At the PBEsol+D3(BJ) level, the (101) surface of Mg2Au2Ag (P4/mbm) (11.9 Å film) (remark: doubtful: it includes the strain energy of another functional's geometry) shows a surface energy σ of 1.69 J/m2. According to LDA, the (100) surface of Nb2S (P4/nmm) (8.3 Å film) (remark: doubtful: it includes the strain energy of another functional's geometry) has a surface energy σ of 2.25 J/m2. At the r2SCAN level, the (100) face of TiPdAu₂ (Pmmn, No. 59) (4.7 Å film) shows a surface energy σ of 1.25 J/m2. According to HSE06, the (100) surface of CdHg2Se2Te (Cmc21) (19.8 Å film) (remark: doubtful: it includes the strain energy of another functional's geometry) has a surface energy σ of 0.12 J/m2. According to HSE06, the (001) face of NaVF₄ (P2₁/c, No. 14) (3.7 Å film) has a surface energy σ of 0.35 J/m2. At the HSE06 level, the (101) face of Tl₂SeI₄ (I4/mmm, No. 139) (17.6 Å film) shows a surface energy σ of 0.04 J/m2. According to r2SCAN, the (100) face of LaZn₂GaAl (Imm2, No. 44) (10.5 Å film) has a surface energy σ of 1.29 J/m2. At the PBEsol level, the (100) face of Mn₂B (I4/mcm, No. 140) (5.0 Å film) shows a surface energy σ of 4.15 J/m2.